formula & system & functional & remark & result \\
\hline
the gas-phase dissociation InH3(NHMe2) → InH3 + HNMe2 & - & B2GP-PLYP-D3(BJ)//ωB97X-D3(BJ) & not checked against measurements & BDE at 0 K 0.94 eV \\
Ga-N bond breaking by HBr(aq) in GaN modeled as a Ga(OH)$_2$(H$_2$O)-NHGa(OH)$_2$(H$_2$O) cluster & reactants plus 3 explicit H2O, preformed etchant complex conc. 1 M, incoming group attaches to the metal first & ωB97M-V/SMD//B3LYP-D4 & this method missed its lab check; the change with temperature is unreliable; the metal has fewer neighbors than in many solids, so may react far more easily than its film; the metal may hold too few waters; ωB97M-V's barriers on metals are below measured ones; forms with a further bridge, which can be much lower, were left out & overall free-energy barrier ΔG‡ (80 °C, largest climb from the reactants or any earlier minimum) 57.3 kJ/mol; log10 of the per-bond transition state theory rate in s⁻¹ at 80 °C with 1 M preformed etchant complex 4.4 \\
aqueous Si-Si cleavage reaction between HF and the SiH(SiH$_3$)(OH)-SiH$_3$ cluster model of silicon & 3 extra explicit H2O, [etchant] = 1 M, associative pathway & ωB97M-V/SMD//B3LYP-D4 & this method missed its lab check & gas-phase electronic energy term in the Gibbs free energy barrier ΔG‡ at 25 °C 83.7 kJ/mol; ΔΔG‡_solv (continuum model, 25 °C) -50.0 kJ/mol; contribution of the zero-point energy change to the free energy of activation at 25 °C 3.7 kJ/mol; thermal enthalpy component of the free energy barrier at 25 °C 1.3 kJ/mol; −TΔS‡ at 25 °C 46.1 kJ/mol \\
amorphous InGaZnO$_4$ & O atom (bonded to 1 In, 1 Ga and 1 Zn; 2.94 Å from the defect) at an O vacancy holding one H (charge +1; as H on metal; the missing O was bonded to 2 In, 1 Ga and 1 Zn; nearest metals Ga at 1.7 Å, In at 2.4 Å, Zn at 2.6 Å, In at 2.8 Å and Zn at 3.2 Å) & DFT-r2SCAN & not checked against measurements; a learned potential made the glass; without the cell's charged background, about 0.2 eV higher per unit of positive charge; with the core hole its sign may differ & ΔE$_B$(O 1s, initial state) with respect to the pristine-film O average 0.03 eV; defect-induced initial-state shift in the O 1s binding energy of the same atom 0.18 eV \\
the aqueous cleavage of the Si-N bond of Si(NH2)3-NHSiH3 (a cluster model of silicon nitride) by water (helped by NH4⁺) & 3 further explicit waters, etchant at 1 mol/L, associative path & ωB97M-V/SMD//B3LYP-D4 & this method missed its lab check; probably overstates the barrier, as another protonated group would leave first; ωB97M-V's Si-N barriers are far below those from measured etch rates & gas-phase electronic energy term in the Gibbs free energy barrier ΔG‡ at 25 °C 95.2 kJ/mol; ΔΔG‡_solv (continuum model, 25 °C) -30.2 kJ/mol; contribution of the zero-point energy change to the free energy of activation at 25 °C -14.3 kJ/mol; thermal enthalpy component of the free energy barrier at 25 °C 0.2 kJ/mol; −TΔS‡ at 25 °C -1.3 kJ/mol \\
gaseous NbCl4 & name: niobium tetrachloride & r2SCAN-D4//ωB97X-D3(BJ) & not checked against measurements & vertical ionization potential 7.75 eV; adiabatic ionization energy (AIE) 7.59 eV; EA_vert 2.00 eV; electron affinity (adiabatic) 2.42 eV; E(neutral) − E(anion) at the anion's equilibrium geometry 2.74 eV \\
ZrCl$_4$/θ-TaN(0001), bare Ta termination & coverage 1.12 × 10¹⁴ cm⁻², molecular state & r2SCAN+rVV10 & partly dissociated, with a bond stretched by over 18%; the surface is metastable, as it has a lower form; at best metastable, as a reacted form is lower in r2SCAN+rVV10 & min. d(Zr–Ta), adsorbate Zr to surface Ta 2.73 Å; min. d(Cl–Ta), adsorbate Cl to surface Ta 2.52 Å; largest Δr(Zr–Cl) upon adsorption 0.530 Å \\
gaseous Pt(CO)2(CNMe) & name: dicarbonyl(methyl isocyanide)platinum & binary-encounter-Bethe (BEB) theory on Hartree-Fock orbitals with an ωB97M-V threshold & not checked against measurements; Hartree-Fock's electronic state may differ from DFT's & maximum total electron-impact ionization cross section 17.6 Å²; electron energy at the peak of the ionisation cross section 84 eV \\